DFT results

Task: estimate the PBE0-D3(BJ)/SMD//B3LYP-D4 with no outer waters result for the aqueous conversion of [MoO2(C3H4O3)(OH)(H2O)]⁻ (distorted octahedral, singlet, ligand bound by 1 alcohol O and 1 carboxyl O) to [MoO2(C3H5O3)(OH)2]⁻ (octahedral, singlet, ligand bound by 1 alcohol OH and 1 carboxyl O, protonated at coordinated alcohol O) (balanced by liquid water; ligand, in any protonation state: L-lactate) (remark: not checked against measurements).
Answer: standard ΔG at 25 °C 32.0 kJ/mol